DFT results

Task: estimate the LC-ωPBE-D3(BJ)/SMD//B3LYP-D4 result for the aqueous reaction H2O + H16Ge10 (SMILES [GeH2]1[GeH]2[GeH2][GeH]3[GeH2][GeH]1[GeH2][GeH]([GeH2]2)[GeH2]3) → H18Ge10O (SMILES [OH][GeH2][GeH]1[GeH2][GeH]2[GeH2][GeH2][GeH2][GeH]([GeH2]1)[GeH2]2) (undissociated molecules at 1 mol/L in pure water, no explicit solvent) (remark: checked against only a few measurements).
Answer: Gibbs free energy of reaction at 25 °C 52.6 kJ mol⁻¹

Q: What does ωB97M-V/C-PCM//B3LYP-D4 give for the aqueous reaction H3PO4 + TiF3(OSi(OH)3) → TiF3(OP(O)(OH)2) + Si(OH)4 (undissociated molecules at 1 mol/L in pure water, no explicit solvent) (remark: checked against only a few measurements)?
A: The Gibbs free energy of reaction at 25 °C is 17.0 kJ mol⁻¹.